Computed values

* ordered Zr₁.₅Ti₀.₅O₃Se (Pm), 12 GPa: r²SCAN directional harmonic mean hole mass ⟨1/mh*⟩⁻¹ 0.565 m_0
* Ge₂SnTiO₆ (P4/mmm): GGA-PBE directional harmonic mean hole mass ⟨1/mh*⟩⁻¹ 1.377 m_0
* ordered Sn₀.₄Si₀.₆C (R3m): GGA-PBEsol directional harmonic mean hole mass ⟨1/mh*⟩⁻¹ 0.523 m_0
* ordered Sn₀.₅Si₀.₅O₂ (P321): GGA-PBE directional harmonic mean hole mass ⟨1/mh*⟩⁻¹ 1.494 m_0
* SnBr₄ (P2₁/c): r²SCAN+D3(BJ) (remark: doubtful) directional harmonic mean hole mass ⟨1/mh*⟩⁻¹ 1.427 m_0
* CdMgC2S6 (R-3), +0.5% biaxial strain in the (0001) plane: revTPSS directional harmonic mean hole mass ⟨1/mh*⟩⁻¹ 1.130 m_0
* ordered In₀.₂Ga₀.₆Al₀.₂N (Cm), +2% [100] uniaxial strain: GGA-PBE (remark: doubtful) directional harmonic mean hole mass ⟨1/mh*⟩⁻¹ 0.370 m_0
* GeZr₂TiO₈ (C2/m), at the lattice parameters of HfZr₂TiO₈: GGA-PBEsol directional harmonic mean hole mass ⟨1/mh*⟩⁻¹ 1.952 m_0